Computed values

| formula | symmetry | case | functional | remark | surface energy per unit area [J m⁻²] | experiment |
|---|---|---|---|---|---|---|
| ordered GaAs0.6Sb0.4 | Cm | (010) facet, 4.2 Å thick layer | GGA-PBE | - | 0.39 | - |
| CoPtNi | Imm2 | (010) facet, 7.3 Å thick layer | EAM (force field) | - | 2.40 | - |
| hexagonal gallium mononitride | - | (10-10) facet, 13.8 Å thick layer | GGA-PBE | doubtful: it includes the strain energy of another functional's geometry | 1.80 | - |
| InGaAsBi | R3m | (11-20) surface, 6.7 Å film | PET-OMat-S+D3(BJ) (machine-learned potential) | - | 0.57 | - |
| CdPb | P-6m2 | (11-20) facet, 5.1 Å thick layer | PW91 | - | 0.38 | - |
| PbSnTe2 | P4/mmm | (110) surface, 9.6 Å film | DFT-LDA | doubtful: it includes the strain energy of another functional's geometry | 0.32 | - |
| FeSi-type OsSi | P213 | (001) surface, 4.8 Å film | GGA-PBEsol | doubtful: it includes the strain energy of another functional's geometry | 2.75 | - |
| scheelite-type NaO4I | I41/a | (001) facet, 11.4 Å thick layer | PET-OMat-S (machine-learned potential) | - | 0.15 | - |
| CoPtCu | P3m1 | (11-20) facet, 4.0 Å thick layer | GGA-PBEsol | - | 2.26 | - |
| 3C-gallium monophosphide | - | (110) facet, 7.8 Å thick layer | GGA-PBEsol | doubtful: it includes the strain energy of another functional's geometry | 0.86 | surface energy = 1.9 J/m² (zinc-blende, (110) face) |
| GeSiO4 | P21/c | (001) surface, 9.4 Å film | r²SCAN | doubtful: it includes the strain energy of another functional's geometry | 1.90 | - |
| Ga2NP | P3m1 | (11-20) surface, 7.1 Å film | GGA-PBEsol | doubtful: it includes the strain energy of another functional's geometry | 0.47 | - |
| B2 caesium chloride | - | (110) facet, 8.6 Å thick layer | revPBE | doubtful: it includes the strain energy of another functional's geometry | 0.06 | - |
| Ta5Nb | P2/m | (100) facet, 11.4 Å thick layer | GGA-PBEsol | - | 2.90 | - |
| Pt3Pd2 | C2/m | (100) facet, 4.0 Å thick layer | PET-OMAD-S (machine-learned potential) | - | 1.78 | - |
| 4H-zinc monosulfide | P63mc | (11-20) facet, 3.8 Å thick layer | r²SCAN | doubtful: it includes the strain energy of another functional's geometry | 0.43 | - |
| MnAu2Al | Fm-3m | (110) surface, 4.5 Å film | LDA (VWN) | doubtful: it includes the strain energy of another functional's geometry | 1.38 | - |
| Pb3S2Se | Immm | (001) facet, 6.3 Å thick layer | GGA-PBEsol | - | 0.67 | - |
| TaMo | Cmmm | (100) surface, 9.7 Å film | GGA-PBE | - | 3.22 | - |
| GeSe2 | I-42d | (110) surface, 10.7 Å film | DFT-LDA | doubtful: it includes the strain energy of another functional's geometry | 0.62 | - |
| SnGe2O6 | C2/c | (001) surface, 5.3 Å film | GGA-PBEsol | - | 1.23 | - |
| Cs2CaZnBr6 | Fm-3m | (110) facet, 15.7 Å thick layer | DFT-LDA | doubtful: it includes the strain energy of another functional's geometry | 0.41 | - |
| HfMoN2 | P-6m2 | (11-20) surface, 3.6 Å film | GGA-PBEsol | - | 1.65 | - |
| K6Cl5Br | P2/m | (110) facet, 3.9 Å thick layer | PBE+D3 | doubtful: it includes the strain energy of another functional's geometry | 0.39 | - |
| arsenopyrite-type RuSbS | - | (001) facet, 11.5 Å thick layer | PET-OMAD-S (machine-learned potential) | - | 1.12 | - |
| KScO2 | R-3m | (11-20) facet, 8.0 Å thick layer | DFT-LDA | - | 1.35 | - |
| fluorite-type platinum dialuminide | Fm-3m | (111) facet, 10.2 Å thick layer | PBEsol+SOC | doubtful: it includes the strain energy of another functional's geometry | 1.31 | - |
| WMo2 | Fmmm | (001) facet, 20.0 Å thick layer | GGA-PBEsol | - | 3.16 | - |
| BaCd2P2 | P-3m1 | (10-11) surface, 3.4 Å film | GGA-PBE | - | 0.43 | - |
| FeCo4 | C2/m | (100) facet, 10.7 Å thick layer | SevenNet-0 (machine-learned potential) | - | 2.17 | - |
| ordered InP0.5As0.5 | P3m1 | (11-20) facet, 10.7 Å thick layer | PET-OMat-S (machine-learned potential) | - | 0.44 | - |
| Pt2GaSb | Pmn21 | (100) facet, 5.7 Å thick layer | GGA-PBEsol | - | 1.24 | - |